Simulation summary

LiBeP (space group P4/nmm) by r2SCAN => calculated E_gap 1.5 eV
Cs2Sn2O3 (space group Pnma) by AMSET without the carriers' screening of phonons (r²SCAN's bands fitted to HSE06's, with spin-orbit coupling) => μn at 900 K from AMSET 1 cm²/(V s), AMSET power factor at 900 K and optimal electron doping 2.4 μW/(cm K²), Seebeck coefficient calculated with AMSET at 900 K and an electron concentration of 10¹⁹ cm⁻³ -570 μV/K, maximum figure of merit zT under electron doping at 900 K using an assumed lattice thermal conductivity 0.21, μe (AMSET, 900 K, second-best axis) 0.0 cm²/(V s), electron POP scattering rate at 900 K (undoped crystal) 1195.5 per ps